Calculated properties

compound, method, remark, result
amorphous In2O3-doped SnO2 (23.5 mol% In2O3), r²SCAN+rVV10, a learned potential made the glass, mean Born charge (In) 3.37 e; mean Born charge (O) -2.10 e; mean Born charge (Sn) 4.09 e
amorphous TiO2-Ta2O5-ZrO2 (molar ratio 58.8:17.6:23.5), r²SCAN+rVV10, a learned potential made the glass, mean Born charge (O) -2.56 e; mean Born charge (Ta) 6.17 e; mean Born charge (Ti) 5.07 e; mean Born charge (Zr) 5.56 e
amorphous Ga2O3/In2O3-doped ZnO (7.3 mol% Ga2O3 and 4.5 mol% In2O3), r²SCAN+rVV10, a learned potential made the glass, mean Born charge (Ga) 2.84 e; mean Born charge (In) 3.09 e; mean Born charge (O) -2.05 e; mean Born charge (Zn) 2.09 e
amorphous In2O3/Ga2O3-doped ZnO (12 mol% In2O3 and 7.8 mol% Ga2O3), r²SCAN+rVV10, a learned potential made the glass, mean Born charge (Ga) 2.84 e; mean Born charge (In) 3.16 e; mean Born charge (O) -2.06 e; mean Born charge (Zn) 2.09 e
amorphous Si57Ca43 oxynitride with 31% N, r²SCAN+rVV10, a learned potential made the glass, mean Born charge (Ca) 2.38 e; mean Born charge (N) -2.23 e; mean Born charge (O) -1.91 e; mean Born charge (Si) 3.02 e
amorphous Ta2O5-WO3 (molar ratio 72.4:27.6), r²SCAN+rVV10, a learned potential made the glass, mean Born charge (O) -2.45 e; mean Born charge (Ta) 6.32 e; mean Born charge (W) 6.03 e
amorphous Si23As18Se41Te18, r²SCAN+rVV10, a learned potential made the glass, mean Born charge (As) 0.53 e; mean Born charge (Se) -1.26 e; mean Born charge (Si) 2.18 e; mean Born charge (Te) -0.44 e
amorphous B42C41H7Si10 (2.721 g/cm3), r²SCAN+rVV10, a learned potential made the glass; the glass is under strong stress, mean Born charge (B) 1.49 e; mean Born charge (C) -2.23 e; mean Born charge (H) -0.07 e; mean Born charge (Si) 2.93 e
amorphous SiO2-Bi2O3 (molar ratio 75.8:24.2), r²SCAN+rVV10, a learned potential made the glass, mean Born charge (Bi) 3.61 e; mean Born charge (O) -1.92 e; mean Born charge (Si) 3.39 e
amorphous Hf0.87Lu0.13O1.16N0.52, r²SCAN+rVV10, a learned potential made the glass, mean Born charge (Hf) 4.86 e; mean Born charge (Lu) 3.84 e; mean Born charge (N) -3.23 e; mean Born charge (O) -2.63 e
amorphous Se70Ge21P9, r²SCAN+rVV10, a learned potential made the glass, mean Born charge (Ge) 2.39 e; mean Born charge (P) 1.44 e; mean Born charge (Se) -0.90 e
amorphous Si0.89La0.11O1.39N0.37, r²SCAN+rVV10, a learned potential made the glass, mean Born charge (La) 3.84 e; mean Born charge (N) -2.11 e; mean Born charge (O) -1.80 e; mean Born charge (Si) 3.22 e